{"formula": "Pb₂SiSe₄", "sg": "P2₁/c", "case": "(001) in-plane biaxial strain of +1.5%, no out-of-plane cell relaxation", "xc": "r2SCAN meta-GGA", "remark": "doubtful: the result may have an error that comes from the set-up or the analysis", "m_e* [m0]": 0.46}
{"formula": "Ba2ZrPbO6", "sg": "P4/mmm", "xc": "r2SCAN meta-GGA", "m_e* [m0]": 0.29}
{"formula": "SnLi₈O₆", "sg": "R3̄", "xc": "TASK", "m_e* [m0]": 0.72}
{"formula": "Zr₃HfO₈", "sg": "Pmm2", "case": "under biaxial strain of +1.6% in the (100) plane", "xc": "DFT (PBE)", "m_e* [m0]": 0.86}
{"formula": "CeOTe", "sg": "F4̄3m", "xc": "PBE+D3(BJ)", "remark": "doubtful", "m_e* [m0]": 3.73}
{"formula": "K4P3Cl3", "sg": "Cm", "xc": "DFT (PBE)", "m_e* [m0]": 1.47}
{"formula": "Zr₂PbBaO₆", "sg": "Pmm2", "xc": "DFT-LDA", "m_e* [m0]": 0.68}
{"formula": "LiSbSe2", "sg": "R-3m", "xc": "r2SCAN meta-GGA", "m_e* [m0]": 0.20}